Computed values

one additional Cl atom incorporated in an amorphous Ta₃₆Si₁₄N₅₀ matrix (mean of the per-cell values) was studied in r2SCAN meta-GGA (remark: not checked against measurements; a most stable site has a host atom moved to another place, and a lower one may have been missed; the glass itself settled at a site, which makes this unsure; leaves out a cell with no converged saddle; a learned potential made the glass), where its zero-point correction to the activation energy of diffusion equals 0.01 eV.